Simulation summary

HISS+SOC gives VWMo$_{2}$Si$_{8}$ (010) in Cmm2, No. 35 (thickness t = 11.7 Å) a work function of 4.59 eV.